Calculated properties

PET-OMat-S (machine-learned potential) run on TiCr2 [Fd-3m, No. 227], +1% uniaxial strain along [111] finished: lowest Γ-point phonon frequency excluding acoustic modes (imaginary reported as negative) = 228.6 cm-1
r2SCAN run on BaAg2SnS2Se2 [C2, No. 5], +2% biaxial strain in the (001) plane finished: lowest Γ-point phonon frequency excluding acoustic modes (imaginary reported as negative) = 36.85 cm-1